Calculated properties

L12 Ni3Ge [Pm-3m]; v2-sregTM; mean density of states in a window of roughly ±0.4 eV centred on E_F 0.671 states/eV per atom
orthorhombic Pt6AuCu5 [No. 71]; r2SCAN; mean density of states in a window of roughly ±0.4 eV centred on E_F 0.961 states/eV per atom
Ga2Al [P4/mmm], neutral Al interstitial, 54-atom cell; r2SCAN+SOC; mean density of states in a window of roughly ±0.4 eV centred on E_F 0.356 states/eV per atom
monoclinic Pd2CuSn4 [No. 12]; PBEsol; mean density of states in a window of roughly ±0.4 eV centred on E_F 0.376 states/eV per atom
TiNbGaC [P-6m2], neutral C interstitial, 32-atom cell; r2SCAN; mean density of states in a window of roughly ±0.4 eV centred on E_F 0.314 states/eV per atom
C14 TaV2, neutral tantalum monovacancy, 36-atom cell; MS-PBEl; mean density of states in a window of roughly ±0.4 eV centred on E_F 1.102 states/eV per atom
A15 trimolybdenum silicide [No. 223], tungsten incorporated on the silicon sublattice, 1 in 8; TM; mean density of states in a window of roughly ±0.4 eV centred on E_F 0.582 states/eV per atom
Zr7Te [Fm-3m], neutral H interstitial, 32-atom cell; PBEsol; mean density of states in a window of roughly ±0.4 eV centred on E_F 1.117 states/eV per atom
Y2IrSi2 [C2/m], Mn substituting for Ir, 1 in 6; r2SCAN+rVV10; mean density of states in a window of roughly ±0.4 eV centred on E_F 0.564 states/eV per atom
Ta3WN4 [C2]; r2SCAN; mean density of states in a window of roughly ±0.4 eV centred on E_F 0.331 states/eV per atom; energy of mixing ΔE_mix (reference states: WN and TaN, both in space group I41md) 7.722 meV per atom
cubic PoSe3 [No. 229]; r2SCAN (remark: doubtful: the k-mesh, or the interpolation on it, may be too coarse); mean density of states in a window of roughly ±0.4 eV centred on E_F 0.419 states/eV per atom
monoclinic Ge9C [No. 8], neutral germanium monovacancy (site 4 of 5), 30-atom cell; r2SCAN; mean density of states in a window of roughly ±0.4 eV centred on E_F 0.208 states/eV per atom
tetragonal YFeC [No. 131]; HSE06; mean density of states in a window of roughly ±0.4 eV centred on E_F 0.319 states/eV per atom; degree of spin polarisation around E_F -11.26 %; largest single-site spin moment (m_max) 2.522 Bohr magnetons
tetragonal MnFePd2Ni4 [No. 123], under +0.5% of biaxial strain in the (001) plane; PBEsol; mean density of states in a window of roughly ±0.4 eV centred on E_F 0.811 states/eV per atom; largest single-site spin moment (m_max) 3.477 Bohr magnetons
double perovskite lanthanum cobalt manganite [No. 14]; PBEsol; mean density of states in a window of roughly ±0.4 eV centred on E_F 0.396 states/eV per atom; degree of spin polarisation around E_F -68.00 %; largest single-site spin moment (m_max) 2.617 Bohr magnetons
tetragonal CaCu4Si3 [No. 123], lead incorporated on the silicon sublattice (5-fold site), 1 in 12; r2SCAN+SOC; mean density of states in a window of roughly ±0.4 eV centred on E_F 0.328 states/eV per atom